First-principles data

At the detailed balance with unit sticking on r2SCAN+rVV10//rev-vdW-DF2 level, HN(CH₃)₂ adsorbed on Al-terminated γ-TiAl(110) (remark: the same calculation in rev-vdW-DF2 missed its lab check on binding energies; the slab's lower magnetic state isn't used) shows a log10(kd/s⁻¹) for desorption at 200 °C of 4.5, a log10(kd/s⁻¹) for desorption at 300 °C of 6.6 and a log10(kd/s⁻¹) for desorption at 400 °C of 8.0.

At the detailed balance with unit sticking on r2SCAN+rVV10//rev-vdW-DF2 level, CH₃C(CH₃)O on Ir(111) (remark: the same calculation in rev-vdW-DF2 missed its lab check on binding energies) shows a log10(kd/s⁻¹) for desorption at 200 °C of 7.7, a log10(kd/s⁻¹) for desorption at 300 °C of 9.6 and a log10(kd/s⁻¹) for desorption at 400 °C of 10.9.

According to detailed balance with unit sticking on rev-vdW-DF2, HF on the mixed nickel/silicon-terminated NiSi (111) surface (remark: this method missed its lab check on binding energies) has a log10(kd/s⁻¹) for desorption at 200 °C of 11.7, a log10(kd/s⁻¹) for desorption at 300 °C of 12.0 and a log10(kd/s⁻¹) for desorption at 400 °C of 12.2.

According to detailed balance with unit sticking on rev-vdW-DF2, Ti(CH3)Cl3 adsorbed on N/Ti-terminated TiN(100) (remark: this method missed its lab check on binding energies) has a log10(kd/s⁻¹) for desorption at 200 °C of -16.8, a log10(kd/s⁻¹) for desorption at 300 °C of -10.6 and a log10(kd/s⁻¹) for desorption at 400 °C of -6.3.

At the detailed balance with unit sticking on optB88-vdW//rev-vdW-DF2 level, AlH(N(CH₃)₂)2/Al₃Sc(111) (Al/Sc-terminated) (remark: the same calculation in rev-vdW-DF2 missed its lab check on binding energies) shows a log10(kd/s⁻¹) for desorption at 200 °C of -4.2, a log10(kd/s⁻¹) for desorption at 300 °C of -0.3 and a log10(kd/s⁻¹) for desorption at 400 °C of 2.4.

According to detailed balance with unit sticking on optB88-vdW//rev-vdW-DF2, CH₃CCH on Rh(211) (remark: the same calculation in rev-vdW-DF2 missed its lab check on binding energies) has a log10(kd/s⁻¹) for desorption at 200 °C of -13.3, a log10(kd/s⁻¹) for desorption at 300 °C of -7.9 and a log10(kd/s⁻¹) for desorption at 400 °C of -4.2.

At the detailed balance with unit sticking on RPBE//rev-vdW-DF2 level, adsorbed SiCl₂ on Si-terminated CoSi₂(111) (remark: the same calculation in rev-vdW-DF2 missed its lab check on binding energies) shows a log10(kd/s⁻¹) for desorption at 200 °C of 0.9, a log10(kd/s⁻¹) for desorption at 300 °C of 3.6 and a log10(kd/s⁻¹) for desorption at 400 °C of 5.5.

According to detailed balance with unit sticking on r2SCAN+rVV10//rev-vdW-DF2, adsorbed HBr on Si-terminated Mo₅Si₃(110) (remark: the same calculation in rev-vdW-DF2 missed its lab check on binding energies) has a log10(kd/s⁻¹) for desorption at 200 °C of 11.2, a log10(kd/s⁻¹) for desorption at 300 °C of 11.7 and a log10(kd/s⁻¹) for desorption at 400 °C of 12.1.

At the detailed balance with unit sticking on optB88-vdW//rev-vdW-DF2 level, MoOBr₂ on Si-terminated h-MoSi₂(101̄1) (remark: the same calculation in rev-vdW-DF2 missed its lab check on binding energies) shows a log10(kd/s⁻¹) for desorption at 200 °C of -27.4, a log10(kd/s⁻¹) for desorption at 300 °C of -19.3 and a log10(kd/s⁻¹) for desorption at 400 °C of -13.7.

According to detailed balance with unit sticking on r2SCAN+rVV10//rev-vdW-DF2, cyclo[CH2CH2CH2CH2CH2] adsorbed on Si-terminated PtSi(011) (axes b < a < c) (remark: the same calculation in rev-vdW-DF2 missed its lab check on binding energies) has a log10(kd/s⁻¹) for desorption at 200 °C of 11.2, a log10(kd/s⁻¹) for desorption at 300 °C of 11.9 and a log10(kd/s⁻¹) for desorption at 400 °C of 12.4.

At the detailed balance with unit sticking on r2SCAN+rVV10//rev-vdW-DF2 level, CHCCHCO on Co(0001) (remark: the same calculation in rev-vdW-DF2 missed its lab check on binding energies) shows a log10(kd/s⁻¹) for desorption at 200 °C of -22.8, a log10(kd/s⁻¹) for desorption at 300 °C of -15.4 and a log10(kd/s⁻¹) for desorption at 400 °C of -10.3.

According to detailed balance with unit sticking on optB88-vdW//rev-vdW-DF2, BH2N(C(CH3)(NCH3))(CH3) adsorbed on Ru(10-11) (remark: the same calculation in rev-vdW-DF2 missed its lab check on binding energies) has a log10(kd/s⁻¹) for desorption at 200 °C of -17.9, a log10(kd/s⁻¹) for desorption at 300 °C of -11.2 and a log10(kd/s⁻¹) for desorption at 400 °C of -6.5.